We ran r²SCAN on Nb4Ta14KSe4 (P4/mmm, no. 123) and found that its total magnetic moment per atom is 0.00 μB/atom. When LiB3N (P-3m1, no. 164) is calculated with r2SCANh, the total magnetic moment per atom is 0.00 μB/atom. When Mo6ScMg2BiO24 (P21, no. 4) is calculated with r²SCAN, the total magnetic moment per atom is 0.00 μB/atom. When CsC4Bi2Se (P2/m) is calculated with r²SCAN, the total magnetic moment per atom is 0.00 μB/atom.